Task: estimate the LDA result for AgAuCuSn [#156] (remark: doubtful).
Answer: mean carrier speed at the Fermi energy 9.592 10⁵ m/s

Q: What does r²SCAN+rVV10 give for L12 PdAu3 (remark: doubtful)?
A: The mean carrier speed at the Fermi energy is 9.525 10⁵ m/s.